| Compound | Symmetry | System | Method | Remark | Result |
|---|---|---|---|---|---|
| the aqueous oxidation of the Si-Si bond of SiH(SiH3)2-SiH3 (a cluster model of silicon) by H2O2 | - | 2 further explicit waters, etchant at 1 mol/L, multistep oxidation | ωB97M-V/C-PCM//B3LYP-D4 | this method missed its lab check | G_rel of the reactant complex (RC) at 25 °C, with the infinitely separated reactants set to zero 35.1 kJ/mol; ΔG_TS1 relative to the sum of the isolated reactants (Si–O bond making, T = 25 °C) 131.8 kJ/mol; ΔG(INT) vs. separated reactants (bond intact, 25 °C) 118.1 kJ/mol; ΔG(TS2) vs. separated reactants (Si–O formation, Si–Si and O–O scission, H transfer, 25 °C) 139.6 kJ/mol; ΔG of the product complex vs. separated reactants (25 °C) -451.8 kJ/mol |
| hydroxylated α-Al2O3(0001) with 15.3 bridging OH/nm² | - | reaction O-H* + O-Si(SiCl3)Cl2* → (O)2Si(SiCl3)Cl* + HCl (later ligand exchange; following O-H* + Si2Cl6 → O-Si(SiCl3)Cl2* + HCl; the grafted Si is bonded to one O and two OH of the surface; SiCl3 = trichlorosilyl), periodic surface cell, 1.37 nm² | RPBE//r²SCAN+rVV10 | not checked against measurements | reaction energy to the separated products at the best site found -0.05 eV |
| monoclinic Ga2O3 | - | V_Ga–Ca_Ga pair, first Ga site 4-coordinate by O, mean 1.84 Å, second Ga site 6-coordinate by O, mean 2.00 Å, spin-only moments 1 μB (charge +1) and 2 μB (charge 0) | DD-r²SCAN | the same atoms are lower as another defect; the spin is unsure; may be a broken-symmetry spin state; the host also self-traps holes; such values missed their lab check | vertical emission energy for radiative hole capture at charge state 0 0.52 eV; vertical photoionisation energy for hole release from charge state +1 3.31 eV |
| 2H-MoS2 | P63/mmc | O on S's site next to Ti on Mo's site, 2H polytype, at the measured lattice, charge 0, Cs symmetry, local vibrational mode: the 4th highest of 4, mostly of atoms other than the defect's O, in a phonon gap | r2SCAN meta-GGA | its lab check passed, but had no case like this | harmonic frequency ω 271 1/cm |